Ga4AlAs5 in I-4m2; PBE; electron effective mass m*: 0.03 m_e
ScInZn4O7 in No. 194, +2% biaxial strain in the (0001) plane; PBE; electron effective mass m*: 0.20 m_e
Sn2PNCl2, sheet; PBEsol; electron effective mass m*: 0.18 m_e
γ-Ge3N4; PBEsol+D3; electron effective mass m*: 0.39 m_e
MgCd2HgTe4 in Pm; PBEsol; electron effective mass m*: 0.06 m_e
Sn3Ge2SiN8 in Pm, +1.5% uniaxial strain along [100], other dimensions held; RPBE; electron effective mass m*: 0.19 m_e
AlGa2ScO6 in No. 146, -1.2% uniaxial strain along [0001]; PBE; electron effective mass m*: 0.38 m_e
ZnCd2MgTe4 in No. 82; GLLB-SC; electron effective mass m*: 0.12 m_e
AlGaO3 in No. 8, at 6 GPa; PBEsol+D3(BJ); electron effective mass m*: 0.32 m_e
Ga4SnSe7 in No. 7, -1% uniaxial strain along [001]; PBEsol; electron effective mass m*: 0.24 m_e
cubic SnSrO3; PBEsol; electron effective mass m*: 0.20 m_e
NbBa2YO6 in No. 123; r2SCAN (remark: doubtful); electron effective mass m*: 0.51 m_e
Pb2HfTiO6 in P4/mmm; PBE; electron effective mass m*: 0.28 m_e
AlGa7P3As5 in No. 8; LDA; electron effective mass m*: 0.05 m_e
Zn2GaAl3O8 in Cm; LDA; electron effective mass m*: 0.32 m_e
zinc-blende SiC, +1.5% uniaxial strain along [110], other dimensions held; WC (remark: doubtful: the result may have an error that comes from the set-up or the analysis); electron effective mass m*: 0.30 m_e; vs measured: unstrained SiC (3C, F-43m): electron mass = 0.32 m_e (conductivity)
In2Sn3O6 in No. 139, on the lattice of Pb3In2O6; r2SCAN; electron effective mass m*: 0.36 m_e
NbTaLi2O6 in No. 148; rSCAN; electron effective mass m*: 0.64 m_e
ScGaN2 in P3m1, +4.5% biaxial strain in the (11-20) plane; PBEsol; electron effective mass m*: 0.20 m_e
SnHfSeS3, two-dimensional crystal; PBE (remark: doubtful: the gap is so narrow that the bands may be inverted); electron effective mass m*: 0.34 m_e
chalcopyrite ZnGeP2 in No. 122; r²SCAN+D3(BJ); electron effective mass m*: 0.36 m_e
Al3P2As in P3m1; PBEsol; electron effective mass m*: 0.32 m_e
PtZrS4 in No. 164; GLLB-SC; electron effective mass m*: 0.62 m_e
TaPb2YO6 in No. 38; PBE; electron effective mass m*: 0.45 m_e